DFT results

With r²SCAN, we obtain for Al (Fm-3m) (in tension along [100], other stresses relaxed) a distance between the Al-Al neighbours that the load stretches most (at 0% tensile strain) of 2.820 Å, a distance between the Al-Al neighbours that the load stretches most (at 1% tensile strain) of 2.830 Å, a distance between the Al-Al neighbours that the load stretches most (at 2.5% tensile strain) of 2.845 Å, a distance between the Al-Al neighbours that the load stretches most (at 5% tensile strain) of 2.873 Å, a distance between the Al-Al neighbours that the load stretches most (at 7.5% tensile strain) of 2.902 Å and a distance between the Al-Al neighbours that the load stretches most (at 10% tensile strain) of 2.933 Å.